Computed values

DFT-r2SCAN run on NiPPd (P4/nmm, no. 129), (100) face, 10.7 Å thick film finished: N(E) within ~0.2 eV of E_F = 0.365 states/eV per atom
DFT-PBEsol run on Fe7Ni (I4/mmm, no. 139), Au_Fe defect (site 2 of 3), site fraction 1/28 finished: N(E) within ~0.4 eV of E_F = 1.060 states/eV per atom, spin polarization around the Fermi energy = -19.21 %, cell spin magnetic moment = 69.16 Bohr magnetons, largest local magnetic moment (spin contribution) = 2.603 Bohr magnetons